DFT results

Compound & Symmetry & System & Theory & Remark & ΔEf [eV] \\
\hline
Ag2TeS & Pc & neutral Ag vacancy (next to 3 Ag, 2 S and 1 Te), 32 atoms per supercell, pure elements as reference & optB88-vdW & doubtful: it includes the strain energy of another functional's geometry & 0.1 \\
Mo3VSe3Te5 & P3m1 & neutral vanadium on the Mo site (site 2 of 3), 36 atoms per supercell, pure elements as reference & r2SCAN+rVV10 & doubtful: it includes the strain energy of another functional's geometry & -0.2 \\
La2Pd6Sn & P-3 & neutral Pd self-interstitial, 27 atoms per supercell, pure elements as reference & TM & doubtful: it includes the strain energy of another functional's geometry & 0.9 \\
V6WGe & Amm2 & neutral Ge on the vanadium site (site 1 of 4), 32 atoms per supercell, pure elements as reference & PET-MAD-S 1.6 (machine-learned potential) & - & -0.7 \\
Sc6Ga2O & Fm-3m & neutral interstitial N, 36 atoms per supercell, pure elements as reference & DFT-r2SCAN & - & -5.4 \\
CaIn2PbCl6 & R3 & neutral interstitial Xe, 30 atoms per supercell, pure elements as reference & DFT-r2SCAN & - & 0.6 \\
Mg2Pb3S3Se2 & Cm & neutral Pb vacancy (site 2 of 3), 30 atoms per supercell, pure elements as reference & optB86b-vdW & doubtful: it includes the strain energy of another functional's geometry & 2.2 \\
In4P3Sb & Pmm2 & neutral P vacancy (site 2 of 2), 32-atom cell, from the pure elements & r2SCAN+D3(BJ)-ATM & - & 2.7 \\